Simulation summary

Ho$_2$CuS$_2$O$_{14}$Te$_2$ [#2]
functional: r²SCAN
m$_e$* (15° from a*): 40 m₀

Cu4P3Se4 [P-1]
functional: r²SCAN
m$_e$* (46° from a*): 0.30 m₀
electron effective mass at 35° from the normal to the ac plane: 0.54 m₀
effective electron mass at 17° to the c direction: 3.8 m₀

4H-SnSe$_2$ [#186]
functional: r2SCAN+rVV10
m$_n$* parallel to the (001) plane: 0.29 m₀
electron effective mass along the c axis: 0.37 m₀
experiment: SnSe2 (trigonal, P-3m1): electron mass = 0.4 m_e, electron mass = 2.9 m_e (density-of-states)

PtNaRbF$_6$ [#149]
functional: r²SCAN
m$_n$* parallel to the (001) plane: 19 m₀
electron effective mass along the c axis: 14 m₀

TiInMgCl$_6$ [#9]
functional: r2SCAN+U+rVV10
m$_e$* along b: 6.7 m₀
effective electron mass at 11° to the a direction: 10 m₀
electron effective mass in a direction tilted 11 degrees from the perpendicular to the ab plane: 12 m₀

PaIn$_2$LiS$_6$ [#146]
functional: r²SCAN
m$_n$* parallel to the (001) plane: 12 m₀
electron effective mass along the c axis: 7.4 m₀

NASICON-type MnTi$_4$P$_6$O$_{24}$
functional: r2SCAN+U
m$_n$* parallel to the (001) plane: 48 m₀
electron effective mass along the c axis: 24 m₀

C16H16BLiO20 [I-4]
functional: r2SCAN+rVV10
m$_n$* parallel to the (001) plane: 41 m₀
electron effective mass along the c axis: 48 m₀